* amorphous SiO2 of ordinary density, built by bond switching, one NH3 molecule: rev-vdW-DF2 on r2SCAN+rVV10 geometries (remark: not checked against measurements; the glass is a bond-switching model) E_sol (most stable site, vs. free gas, < 0 if bound, median of 5 cells) -0.73 eV